Simulation summary

r2SCAN gives O substituting for F in LaInF6 [Fm-3m] (1 in 24) a net magnetic moment of the simulation cell (spin only) of 1 μB and a largest atomic spin magnetic moment of 0.898 μB. r²SCAN+SOC predicts that bromine-site selenium (4-fold site) in RbBr$_2$Cl [P-1, No. 2] (site fraction 1/12) has a net magnetic moment of the simulation cell (spin only) of 0.975 μB, a largest atomic spin magnetic moment of 0.432 μB and a largest magnitude of the atomic orbital moment μ$_L$ of 0.019 μB. AM05 predicts that Si substituting for V in Na3VO3S [R3c] (1 in 4) has a net magnetic moment of the simulation cell (spin only) of 1 μB and a largest atomic spin magnetic moment of 0.413 μB. TASK gives P substituting for O in ilmenite-type MgGeO3 [R-3] (1 in 24) a net magnetic moment of the simulation cell (spin only) of 1 μB and a largest atomic spin magnetic moment of 0.414 μB. SCAN+rVV10 gives V substituting for Si in CdSiSb2 [I-42d] (1 in 8) (remark: doubtful: the moment doesn't fit the electron count, so bands are partly filled on this k-mesh) a net magnetic moment of the simulation cell (spin only) of 1.25 μB and a largest atomic spin magnetic moment of 1.982 μB. r²SCAN+rVV10 gives calcium-site cobalt in ilmenite-type SnCaO$_3$ (site fraction 1/8) a net magnetic moment of the simulation cell (spin only) of 3 μB and a largest atomic spin magnetic moment of 2.638 μB. BLYP predicts that silicon-site manganese (site 1 of 2) in alpha-Si$_3$N$_4$ (site fraction 1/24) has a net magnetic moment of the simulation cell (spin only) of 3 μB and a largest atomic spin magnetic moment of 2.549 μB. AM05 gives a neutral niobium-on-tellurium antisite in NbLiTe$_2$ [P6$_3$/mmc, No. 194] (calculated in a cell of 32 atoms) (remark: doubtful: the moment doesn't fit the electron count, so bands are partly filled on this k-mesh) a net magnetic moment of the simulation cell (spin only) of 0.816 μB and a largest atomic spin magnetic moment of 0.316 μB. r2SCAN predicts that sulfur-site phosphorus (site 1 of 3) in Zn$_4$Cd$_2$S$_3$Se$_3$ [P3m1, No. 156] (site fraction 1/12) (remark: doubtful: the moment doesn't fit the electron count, so bands are partly filled on this k-mesh) has a net magnetic moment of the simulation cell (spin only) of 0.554 μB and a largest atomic spin magnetic moment of 0.046 μB. r2SCAN predicts that a neutral H interstitial in Sr4CaS5 [I4/mmm] (30-atom cell) has a net magnetic moment of the simulation cell (spin only) of 1 μB. vdW-DF2 predicts that a neutral hydrogen interstitial in MoCs$_2$F$_6$ [P-3m1, No. 164] (calculated in a cell of 27 atoms) has a net magnetic moment of the simulation cell (spin only) of 7 μB and a largest atomic spin magnetic moment of 1.994 μB. PBEsol predicts that sulfur-site chlorine (next to 4 Cd) in ordered Cd$_{0.5}$Zn$_{0.5}$S$_{0.5}$Se$_{0.5}$ [P3m1, No. 156] (Cl doping level: 25%) (remark: doubtful) has a net magnetic moment of the simulation cell (spin only) of 0.183 μB and a largest atomic spin magnetic moment of 0.044 μB. r²SCAN+rVV10 gives Nb substituting for Ge in thortveitite-type Sc2Ge2O7 [C2/m] (1 in 6) a net magnetic moment of the simulation cell (spin only) of 1 μB and a largest atomic spin magnetic moment of 0.421 μB. PBEsol predicts that a neutral O interstitial in MnCoPd6 [P4/mmm] (32-atom cell) (remark: doubtful) has a net magnetic moment of the simulation cell (spin only) of 30.44 μB. LDA gives sulfur-site antimony (next to 1 Pt and 2 Zr) in Pt$_2$ZrS$_2$Se$_4$ [Cm, No. 8] (Sb doping level: 12.5%) (remark: doubtful) a net magnetic moment of the simulation cell (spin only) of 0.015 μB and a largest atomic spin magnetic moment of 0.003 μB. PBEsol gives a neutral gallium vacancy (site 4 of 4) in Al$_4$Ga$_4$N$_7$P [Pm, No. 6] (calculated in a cell of 32 atoms) (remark: doubtful: the moment doesn't fit the electron count, so bands are partly filled on this k-mesh) a net magnetic moment of the simulation cell (spin only) of 1.457 μB and a largest atomic spin magnetic moment of 0.486 μB. PBEsol gives neutral interstitial iodine in InTlSr$_2$I$_6$ [R3, No. 146] (calculated in a cell of 30 atoms) a net magnetic moment of the simulation cell (spin only) of 0.983 μB and a largest atomic spin magnetic moment of 0.271 μB. PBEsol predicts that B substituting for C in CdC2O4 [P21/c] (1 in 8) has a net magnetic moment of the simulation cell (spin only) of 1 μB and a largest atomic spin magnetic moment of 0.121 μB. r2SCAN predicts that a neutral chromium vacancy in CrBO$_4$ [I-4, No. 82] (calculated in a cell of 30 atoms) has a net magnetic moment of the simulation cell (spin only) of 3.001 μB and a largest atomic spin magnetic moment of 0.913 μB. HSE06 gives a neutral oxygen vacancy in CuNi$_3$O [Pm-3m, No. 221] (calculated in a cell of 40 atoms) a net magnetic moment of the simulation cell (spin only) of 11.97 μB and a largest atomic spin magnetic moment of 0.827 μB. HSE12s gives chlorine-site oxygen in a sheet of TeAsCl (site fraction 1/12) (remark: doubtful) a net magnetic moment of the simulation cell (spin only) of 1 μB. PBEsol predicts that Er substituting for Gd in GdVO4 [I41/amd] (1 in 6) has a net magnetic moment of the simulation cell (spin only) of 38 μB and a largest atomic spin magnetic moment of 6.810 μB. LDA predicts that nitrogen-site silicon in r-BN [R3m, No. 160] (site fraction 1/32) has a net magnetic moment of the simulation cell (spin only) of 1 μB and a largest atomic spin magnetic moment of 0.651 μB. PBEsol+SOC predicts that Zr substituting for Sc in ScBr2I [C2/m] (1 in 8) has a net magnetic moment of the simulation cell (spin only) of 0.999 μB, a largest atomic spin magnetic moment of 0.460 μB and a largest magnitude of the atomic orbital moment μ$_L$ of 0.089 μB. HSE12s gives sulfur-site chlorine (next to 2 Ta and 1 V) in VMoTa$_2$S$_8$ [Pmm2, No. 25] (Cl doping level: 12.5%) a net magnetic moment of the simulation cell (spin only) of 1.027 μB and a largest atomic spin magnetic moment of 1.425 μB. PBEsol predicts that indium-site silicon in wolframite NbInO$_4$ (site fraction 1/4) (remark: doubtful) has a net magnetic moment of the simulation cell (spin only) of 0.500 μB and a largest atomic spin magnetic moment of 0.081 μB. r²SCAN+rVV10 gives a neutral manganese vacancy in Ga$_2$MnV$_3$C$_2$ [P3m1, No. 156] (calculated in a cell of 32 atoms) (remark: doubtful) a net magnetic moment of the simulation cell (spin only) of 8.007 μB. PBEsol gives a neutral fluorine interstitial in SrSbAsO$_6$ [P312, No. 149] (calculated in a cell of 27 atoms) a net magnetic moment of the simulation cell (spin only) of 1 μB and a largest atomic spin magnetic moment of 0.398 μB. r2SCAN predicts that aluminum-site chromium in 3C-AlN (site fraction 1/27) has a net magnetic moment of the simulation cell (spin only) of 3 μB and a largest atomic spin magnetic moment of 2.407 μB. PBEsol predicts that zinc-site aluminum in ReZnF$_6$ [R-3, No. 148] (site fraction 1/4) has a net magnetic moment of the simulation cell (spin only) of 11 μB and a largest atomic spin magnetic moment of 1.702 μB. r²SCAN+D3(BJ) gives O substituting for F (site 3 of 3) in VB2F8 [C2/m] (6.25% O) a net magnetic moment of the simulation cell (spin only) of 5 μB and a largest atomic spin magnetic moment of 2.435 μB. r²SCAN+D3(BJ) predicts that chlorine-site tellurium in YOCl [R-3m, No. 166] (site fraction 1/8) has a net magnetic moment of the simulation cell (spin only) of 1 μB.